Simulation summary

Formula, Space group, Case, Theory, Result
cubic Ni3In, "Pm-3m, no. 221", -1% [110] uniaxial strain, PBEsol, V/N 12 Å^3/atom
K2NiF4-type Rb2ZnF4, "I4/mmm, no. 139", -, HSE06, V/N 17 Å^3/atom
tetragonal Ta2Ti, "I4/mmm, no. 139", -, r2SCAN, DOS within ~0.2 eV of EF 1.780 states/eV per atom; average Fermi velocity 3.240 10⁵ m/s
cubic HfPt3B, "Pm-3m, no. 221", -, PBEsol, V/N 15 Å^3/atom